Computed values

With r²SCAN, we obtain for MgMnAl in Imma a total magnetic moment per atom of 0.00 Bohr magnetons per atom.

Calculations on Ag2CdSiS4 in Pmn21 with HSE06 yield a total magnetic moment per atom of 0.00 Bohr magnetons per atom.

Calculations on ZnGa₂GeN₄ in I4̄2m with r²SCAN yield a total magnetic moment per atom of 0.00 Bohr magnetons per atom.

With PBEsol, we obtain for VCrC in P2₁2₁2 a total magnetic moment per atom of 0.00 Bohr magnetons per atom.

Calculations on wurtzite aluminum nitride with r²SCAN yield a total magnetic moment per atom of 0.00 Bohr magnetons per atom.

With r²SCAN, we obtain for Co₃Ni in Pm3̄m a total magnetic moment per atom of 1.57 Bohr magnetons per atom.

Calculations on Ba₃PbCl₈ in I4/mmm with r²SCAN yield a total magnetic moment per atom of 0.00 Bohr magnetons per atom.

With r²SCAN, we obtain for Dy3Co6Ge5 in Immm (remark: 4f moments left out) a total magnetic moment per atom of 0.00 Bohr magnetons per atom.